DFT results

crystal & space group & system & method & remark & result & measured \\
\hline
Ag3 Bi1 S2 Te2 & C2, #5 & - & r²SCAN & - & density 6.075 g/cm³; mean distance to the nearest neighbour 2.586 Å; lattice constant a 13.59 Å; lattice constant b 6.106 Å; lattice constant c 6.250 Å; β of the conventional cell 116.1 ° & - \\
Cd1 Hg2 Se5 Zn2 & R3m, #160 & - & r²SCAN & - & density 6.492 g/cm³; mean distance to the nearest neighbour 2.551 Å; lattice constant a 4.198 Å; lattice constant c 52.25 Å; mean distance from the Se site to its 4 nearest neighbours 2.588 Å & - \\
Hf1 Mo4 Ta1 & P$\bar{3}$m1, #164 & - & r²SCAN & - & density 12.29 g/cm³; mean distance to the nearest neighbour 2.745 Å; lattice constant a 4.479 Å; lattice constant c 5.782 Å; mean distance from the Hf site to its 8 nearest neighbours 2.812 Å & - \\
KScO2 & P63/mmc & - & r²SCAN & - & density 3.510 g/cm³; mean distance to the nearest neighbour 2.293 Å; lattice constant a 3.220 Å; lattice constant c 12.23 Å; mean distance from the K site to its 6 nearest neighbours 2.706 Å & KScO2 (α-NaFeO2 type, R-3m): density 3.46 g/cm³ (powder) \\
At1 Nb1 O2 & Cmcm, #63 & - & rVV10 & - & density 6.827 g/cm³; mean distance to the nearest neighbour 2.268 Å; lattice constant a 3.876 Å; lattice constant b 21.66 Å; lattice constant c 3.881 Å; mean distance from the Nb site to its 5 nearest neighbours 2.019 Å & - \\
Ba1 Hg1 Na1 Sb1 & F$\bar{4}$3m, #216 & - & r²SCAN & doubtful: two programs disagree under PBEsol & density 6.142 g/cm³ & - \\
wurtzite AlSb & - & - & r²SCAN & - & density 4.191 g/cm³; mean distance to the nearest neighbour 2.672 Å; lattice constant a 4.355 Å; lattice constant c 7.177 Å; mean distance from the Al site to its 4 nearest neighbours 2.675 Å & AlSb (F-43m): density 4.28 g/cm³ \\
Ge1 Ta1 & P3m1, #156 & - & GGA-PBEsol & - & density 12.22 g/cm³; lattice constant a 3.251 Å; mean distance from the Ta site to its 4 nearest neighbours 2.682 Å & - \\
Cl4 O1 Ru4 S3 & P3m1, #156 & - & rVV10 & - & density 4.904 g/cm³; mean distance to the nearest neighbour 2.281 Å; lattice constant a 6.880 Å; lattice constant c 5.438 Å; mean distance from the Ru site to its first shell of neighbours 2.365 Å & - \\
NaLuAs2O6 & R3 & - & r²SCAN & - & density 5.488 g/cm³; mean distance to the nearest neighbour 1.863 Å; lattice constant a 5.333 Å; lattice constant c 16.36 Å; mean distance from the As site to its 6 nearest neighbours 2.208 Å & - \\
reidite (ZrSiO$_4$) & I4$_1$/a, #88 & - & r²SCAN & - & density 5.147 g/cm³; mean distance to the nearest neighbour 1.732 Å; lattice constant a 4.739 Å; lattice constant c 10.53 Å; mean distance from the Si site to its 4 nearest neighbours 1.649 Å & density 5.19 g/cm³ (scheelite type), a = 4.73, c = 10.48 Å (scheelite-type, high-pressure phase) \\
C1 Sc6 Y2 & Fm$\bar{3}$m, #225 & - & GGA-PBEsol & - & density 3.669 g/cm³; mean distance to the nearest neighbour 2.500 Å; lattice constant a 9.405 Å; mean distance from the C site to its 6 nearest neighbours 2.263 Å & - \\
Cu1 Rh1 W2 & I4/mmm, #139 & - & GGA-PBEsol & - & density 15.77 g/cm³; mean distance to the nearest neighbour 2.641 Å; lattice constant a 3.735 Å; lattice constant c 8.064 Å; mean distance from the Cu site to its 12 nearest neighbours 2.712 Å & - \\
Se & C2/m, #12 & - & rVV10 & - & density 4.548 g/cm³; mean distance to the nearest neighbour 2.317 Å; lattice constant a 7.505 Å; lattice constant b 3.903 Å; lattice constant c 4.888 Å; β of the conventional cell 126.3 ° & Se (gray (metallic), hexagonal, P3121): density 4.81 g/cm³ (293 K) \\
ScHfTi2C4 & P2/m & - & r²SCAN & - & density 6.741 g/cm³; mean distance to the nearest neighbour 2.218 Å; lattice constant a 5.495 Å; lattice constant b 3.172 Å; lattice constant c 5.503 Å; β of the conventional cell 109.5 ° & - \\
Ta5 V1 & P$\bar{3}$m1, #164 & - & r²SCAN & - & density 15.27 g/cm³; mean distance to the nearest neighbour 2.791 Å; lattice constant a 4.608 Å; lattice constant c 5.651 Å; mean distance from the V site to its 8 nearest neighbours 2.809 Å & - \\
LaFeIrSi2 & I-4m2 & - & r²SCAN & - & density 8.635 g/cm³; mean distance to the nearest neighbour 2.521 Å; lattice constant a 4.100 Å; lattice constant c 10.14 Å; mean distance from the Ir site to its 4 nearest neighbours 2.347 Å & - \\
In1 Sn1 & C2/m, #12 & - & GGA-PBEsol & - & density 7.427 g/cm³; mean distance to the nearest neighbour 3.289 Å; lattice constant a 5.791 Å; lattice constant b 3.370 Å; lattice constant c 5.650 Å; β of the conventional cell 108.7 ° & - \\
CdHgS2 & P3m1 & 4 + 4 superlattice & r²SCAN & - & density 6.086 g/cm³; mean distance to the nearest neighbour 2.554 Å; lattice constant a 4.180 Å; lattice constant c 27.20 Å; mean distance from Cd to its 4 nearest neighbours 2.549 Å; mean distance from Hg to its 4 nearest neighbours 2.564 Å & - \\
Cu1 Ga1 Zn2 & Pmm2, #25 & - & r²SCAN & - & density 7.926 g/cm³; mean distance to the nearest neighbour 2.610 Å; lattice constant a 2.762 Å; lattice constant b 4.155 Å; lattice constant c 4.821 Å; mean distance from the Ga site to its 12 nearest neighbours 2.703 Å & - \\
Cd1 Hg3 Se2 Te2 & Cmm2, #35 & - & r²SCAN & - & density 7.214 g/cm³; mean distance to the nearest neighbour 2.722 Å; lattice constant a 9.029 Å; lattice constant b 9.031 Å; lattice constant c 6.365 Å; mean distance from the Cd site to its 4 nearest neighbours 2.753 Å & - \\
C2 Nb1 W2 Zr1 & Pm, #6 & - & r²SCAN & - & density 11.54 g/cm³; mean distance to the nearest neighbour 2.137 Å; lattice constant a 4.912 Å; lattice constant b 3.135 Å; lattice constant c 5.383 Å; β of the conventional cell 91.17 ° & - \\
RbKCaPbO4 & P2/m & - & r²SCAN & - & density 5.508 g/cm³; mean distance to the nearest neighbour 2.379 Å; lattice constant a 5.940 Å; lattice constant b 3.482 Å; lattice constant c 6.697 Å; β of the conventional cell 108.4 ° & - \\
SrCaNBr & R-3m & - & HSE06 & - & density 4.103 g/cm³; mean distance to the nearest neighbour 2.691 Å; lattice constant a 3.811 Å; lattice constant c 42.79 Å; mean distance from the Br site to its 6 nearest neighbours 3.180 Å & - \\